RPBE//rev-vdW-DF2 gives the reaction MoCp(CO)(NO)* → MoCp(CO)* + NO* on Mo(321) (remark: this method puts whole depositions too far uphill) a reaction energy (each species adsorbed separately) of -0.56 eV.
rev-vdW-DF2//r2SCAN+rVV10 predicts that the reaction aniline → NHPh* + H* (by N-H scission, opening one of the surface's Si-O bonds) on SiO$_{2}$(101) (α-cristobalite, OCH$_{3}$ coverage 4.9 nm⁻²) (1.63 nm² cell) (remark: not checked against measurements) has a reaction energy (from the separated reactants to the adsorbed products) of 0.96 eV.
HSE06-D3(BJ)//r2SCAN+rVV10 gives the reaction H* + H* → H2(g) (recombinative desorption) at neighbouring atoms of two dimers in one row (Ge-H and Sn-H) on otherwise uncovered germanium (001) surface with 2×1 periodicity (2.56 nm² cell) (remark: not checked against measurements) a reaction energy (to the separated products) of 0.61 eV, a reaction energy (to the adsorbed products, before desorption) of 0.60 eV and a desorption energy of the gaseous product of 0.01 eV.
rev-vdW-DF2//r2SCAN+rVV10 predicts that the reaction O-H* + Hf(MeCp)2Me(OMe) → O-Hf(MeCp)2(OMe)* + CH4 (Hf(MeCp)2Me(OMe) = methoxo(methyl)bis(methylcyclopentadienyl)hafnium) at a full inhibitor layer of butanethiol (bound by BuSH + OH* → C4H9S* + H2O; 3.3 per nm²) on a-HfO$_{2}$ (6.7 OH/nm²) (1.19 nm² cell) (remark: not checked against measurements; a surface atom is drawn up, over an unknown barrier; one patch of a glass that a learned potential made; the separated products may be too high) has a reaction energy (from the separated reactants to the separated products) of -0.29 eV.
RPBE//rev-vdW-DF2 gives the reaction Ru(PhEt)(chd)* → Ru(chd)* + PhEt* on Ru(0001) (PhEt: ethylbenzene, chd: 1,3-cyclohexadiene) (remark: this method puts whole depositions too far uphill) a reaction energy (each species adsorbed separately) of -2.08 eV.
RPBE//rev-vdW-DF2 gives cyclo[CH$_{2}$CH$_{2}$CH$_{2}$CH$_{2}$CH$_{2}$]* → cyclo[CH$_{2}$CH$_{2}$CH$_{2}$CH$_{2}$CH]* + H* on Ir(211) (remark: not checked against measurements) a reaction energy (each species adsorbed separately) of -0.36 eV.
rev-vdW-DF2//r2SCAN+rVV10 gives the reaction [C6H6N]* + Hf(NO3)4 → NO3* + [C6H6N]Hf(NO3)3 at a full inhibitor layer of aniline (bound by aniline → C6H6N* + ½ H2; 5.4 per nm²), less one molecule per cell, on bare Cu(111) slab (1.48 nm² cell) (remark: not checked against measurements; a surface atom is drawn up, over an unknown barrier) a reaction energy (from the separated reactants to the adsorbed products) of 0.30 eV and a reaction energy (from the separated reactants to the separated products) of 1.15 eV.
optB88-vdW//rev-vdW-DF2 gives the reaction TaH2Cp2* → TaHCp2* + H* on Si-terminated TaSi2(10-12) (remark: this method puts whole depositions too far uphill) a reaction energy (each species adsorbed separately) of 0.07 eV.
RPBE//rev-vdW-DF2 predicts that BBr$_{3}$* → BBr$_{2}$* + Br* on W(110) (remark: not checked against measurements) has a reaction energy (each species adsorbed separately) of -2.43 eV.
ωB97M-V//r2SCAN+rVV10 gives the reaction EtSH → SEt* + H* (by S-H scission; EtSH = ethanethiol) on a-Al$_{2}$O$_{3}$ (7.2 OH/nm²) (1.11 nm² cell) (remark: not checked against measurements; one patch of a glass that a learned potential made; the slab has a lower form) a reaction energy (from the separated reactants to the adsorbed products) of -0.23 eV.
RPBE//rev-vdW-DF2 predicts that the loss of one H atom from adsorbed CHOH to the N/Ti-terminated TiN(100) surface, leaving COH* and H* (remark: not checked against measurements) has a reaction energy (each species adsorbed separately) of 0.99 eV.
optB88-vdW//rev-vdW-DF2 predicts that HN(CH$_{3}$)$_{2}$* → CH$_{3}$NHCH$_{2}$* + H* on Rh(111) (remark: not checked against measurements) has a reaction energy (each species adsorbed separately) of -0.07 eV.